Task: estimate the r2SCAN+rVV10 result for the band of the bend of CH bonded to two C and Hf (the 5th highest in wavenumber of 5 such; 3 modes per cell) at the reacting site after the step O-Hf(C5H5)(NMe2)(OH)* + H2O → O-Hf(C5H5)(OH)2* + HNMe2 (earlier: HfCp(NMe2)3 binds at O-H and loses NMe2 as HNMe2, then H2O replaces the grafted group's NMe2 with OH, releasing HNMe2) on α-cristobalite SiO2(101) with 4.9 single silanols per nm² (1.6 nm² cell) (remark: such values missed their lab check in r2SCAN+rVV10; the product may have lower forms).
Answer: harmonic wavenumber (intensity-weighted mean) 820 cm-1 and harmonic wavenumber with D in place of H 631 cm-1

Task: estimate the DFT-PBEsol result for the band of the antisymmetric As-H stretch of AsH2 bonded to Si (one mode per cell) at the reacting site after the step AsH3(g) → AsH2* + H* (at an adatom and the nearest rest atom (bare Si and bare Si)) on 2×2 adatom structure of clean Si(111) (1.5 nm² surface cell) (remark: the product may have lower forms).
Answer: harmonic wavenumber 2115 cm-1